{"formula": "InSc2Te", "sg": "No. 160", "case": "on the lattice of Sc2InSe", "xc": "DFT (PBEsol)", "N(E) within ~0.2 eV of E_F [states/eV per atom]": 0.716, "orientationally averaged unscreened plasma frequency [eV]": 2.988, "bare in-plane plasma frequency ω_p,ab [eV]": 3.097, "Drude plasma energy ħω_p along the c axis [eV]": 2.758, "directionally averaged resistivity–mean free path product [10⁻¹⁶ Ω m²]": 18.79, "ρ_0λ within the basal plane [10⁻¹⁶ Ω m²]": 16.60}
{"formula": "Y2AuZn", "sg": "Pm", "xc": "vdW-DF-cx", "N(E) within ~0.2 eV of E_F [states/eV per atom]": 0.826, "mean magnitude of the group velocity on the Fermi surface [10⁵ m/s]": 2.730}
{"formula": "Ca2RhAl3", "sg": "R-3m", "xc": "HSE06 hybrid DFT", "N(E) within ~0.2 eV of E_F [states/eV per atom]": 0.383}
{"formula": "alpha-Pd3Nb", "case": "-0.5% biaxial strain in the (110) plane", "xc": "DFT (PBEsol)", "N(E) within ~0.2 eV of E_F [states/eV per atom]": 0.465, "mean magnitude of the group velocity on the Fermi surface [10⁵ m/s]": 4.589, "strain energy per atom [meV per atom]": 0.975, "direction-averaged in-plane stress σ_ip (positive for tension) [GPa]": -2.107}
{"formula": "La2CaNi2", "sg": "Cmmm", "xc": "DFT (PBEsol)", "N(E) within ~0.2 eV of E_F [states/eV per atom]": 0.899, "Hill-averaged shear modulus G_H [GPa]": 15.07, "aggregate Young's modulus Y (VRH) [GPa]": 40.42, "orientationally averaged unscreened plasma frequency [eV]": 3.755, "directionally averaged resistivity–mean free path product [10⁻¹⁶ Ω m²]": 14.48, "Poisson's ratio (Hill)": 0.341}
{"formula": "Nb2TiC2", "sg": "No. 71", "xc": "HISS+SOC", "N(E) within ~0.2 eV of E_F [states/eV per atom]": 0.280}
{"formula": "VMoS4", "sg": "Pm", "case": "on the lattice of ZrMoS4", "xc": "HSE06+D3(BJ)", "N(E) within ~0.2 eV of E_F [states/eV per atom]": 0.256}
{"formula": "MoNb", "sg": "No. 74", "xc": "optB88-vdW", "N(E) within ~0.2 eV of E_F [states/eV per atom]": 0.610, "mean magnitude of the group velocity on the Fermi surface [10⁵ m/s]": 6.713}